Computed values

[BEEF-vdW] monoclinic PdAu3Al(001) (C2/m), slab thickness = 18.4 Å (remark: doubtful: it includes the strain energy of another functional's geometry): surface energy per unit area = 1.08 J/m2
[HSE06] Ti2ZnN MAX phase: density of states N(E) averaged over approximately EF ± 0.4 eV = 0.352 states/eV per atom
[HSE06] Co3Pt2Ni4, (100) thin film, ca. 11 Å thick, in the ordered crystal's own setting, outermost Ni sites occupied by Cu: density of states N(E) averaged over approximately EF ± 0.2 eV = 0.273 states/eV per atom, electron spin polarization in an energy window around EF = -25.63 %, largest local spin magnetic moment μ_spin = 2.344 Bohr magnetons
[HSE06] tetragonal Mn5Fe2Ni3(110) (P4/mmm), slab thickness = 4.0 Å (remark: doubtful): electron spin polarization in an energy window around EF = -30.31 %
[r2SCAN] tetragonal CaTaIr(100) (P4/nmm), slab thickness = 8.9 Å: density of states N(E) averaged over approximately EF ± 0.2 eV = 1.043 states/eV per atom
[PBEsol] tetragonal Y3Sc4N7 (I4mm): calculated energy gap between occupied and unoccupied states = 0.000 eV
[HSE06] tetragonal Cs4RbCuO2Se (P4/mmm): calculated largest energy gap near the Fermi level = 2.038 eV, calculated energy gap between occupied and unoccupied states = 2.038 eV
[AM05] orthorhombic NbW2Mo(010) (Immm), slab thickness = 9.0 Å: work function φ = 4.23 eV
[SCAN] A15 Mo3Ge (Pm-3n), neutral point defect V_Mo, 32-atom supercell: density of states N(E) averaged over approximately EF ± 0.4 eV = 0.491 states/eV per atom
[SCAN+rVV10] Ra2Sn (Fm-3m), (111) surface, 9.8 Å film (remark: doubtful: it includes the strain energy of another functional's geometry): surface energy per unit area = 0.36 J/m2
[MS-PBEl] orthorhombic MgCdHgS3(010) (Imm2), slab thickness = 4.1 Å: IP = 5.84 eV
[PBEsol] SrAg4 (I4/mmm), (100) surface, 4.3 Å film (remark: doubtful): work function φ = 3.90 eV